With HSE06 ΔSCF on r²SCAN geometries, we obtain for an In atom (with a share of the trapped electrons; neighbours O at 2.05, 2.22, 2.31, 2.32 and 2.47 Å; nearest metal In at 2.84 Å; 2.14 Å from the defect) at an O vacancy (charge 0; the missing O was bonded to 3 In and 1 Zn; nearest metals In at 1.3 Å, In at 2.1 Å, Zn at 2.2 Å, In at 2.9 Å and Ga at 3.0 Å) in amorphous form of InGaZnO₄ (remark: not checked against measurements; a learned potential made the glass) an In 3d core-level binding energy shift relative to the In average in the defect-free film of -0.31 eV.